Computed values

PET-OMat-S (machine-learned potential) predicts that beta-MoSi2 (space group P6222) has a shear modulus (VRH average) of 136.9 GPa, a VRH Young's modulus of 333.8 GPa, a single-crystal elastic constant C11 of 381.4 GPa, a single-crystal elastic constant C12 of 74.38 GPa, a single-crystal elastic constant C13 of 126.1 GPa and a single-crystal elastic constant C33 of 370.8 GPa. As measured, MoSi2 (I4/mmm) has a Young's modulus of 407 GPa (ceramic, 5% porosity). As measured, MoSi2 (tetragonal, I4/mmm) has a shear modulus of 166.5 GPa (about 96% dense, 6.041 g/cc).

PBE predicts that AuGaS2 (space group P4/nmm) (fixed AuGaSe2 cell) (remark: doubtful) has a DOS within ~0.2 eV of EF of 0.271 states/eV per atom.

r²SCAN predicts that HgZnS2 (space group P3m1) (-3.6% biaxial strain in the (0001) plane, other dimensions held) has a calculated E_gap of 1.0 eV.

PBEsol predicts that NiAg (space group Pm-3m) has a Fermi-surface average of vF of 2.339 10⁵ m/s, a maximum local spin moment of 0.193 Bohr magnetons and a structural energy difference relative to the P4/mmm form of 22.93 meV per atom.

PBEsol gives ordered Ge0.625Si0.375 (space group P3m1) (-0.8% [11-20] uniaxial strain) (remark: without LO-TO splitting) a highest optical phonon frequency at Γ of 475 cm-1.

MACE-MPA-0 (machine-learned potential) predicts that TaNbO4 (space group P21/c) (-1% biaxial strain in the (010) plane) has an elastic strain energy of 1.673 meV per atom and an average in-plane stress (tensile positive) of -2.231 GPa.

vdW-DF predicts that Zn4Ga2O7 (space group P63/mmc) (+1.5% [11-20] uniaxial strain) has a calculated direct band gap of 1.353 eV.

rev-vdW-DF2 gives ZrTaC2 (space group R-3m) a V/N of 12 Å^3/atom.

LDA gives NbSnSe4 (space group P-3m1) a DOS within ~0.2 eV of EF of 0.382 states/eV per atom.

PBEsol gives PdCoOS (space group R3m) ((11-20)-plane biaxial strain: +2%) a Fermi-surface average of vF of 2.453 10⁵ m/s, an elastic strain energy of 10.68 meV per atom and an average in-plane stress (tensile positive) of 6.794 GPa.

LDA predicts that MnSe (space group I-4m2) has a net magnetic moment μ of 0.0 Bohr magnetons per atom.

r²SCAN predicts that LaYSc2O6 (space group P4/mmm) has a CBM effective mass of 0.64 m_e.